Computed values

Q: What does LDA+SOC give for Mn₃Sn [P6₃/mmc] (spins ferromagnetic)?
A: The calculated band gap is 0.00 eV.

Task: estimate the PBE result for Na₂CuP [Cmcm] (remark: doubtful: it includes the strain energy of another functional's geometry).
Answer: formation energy -0.38 eV/atom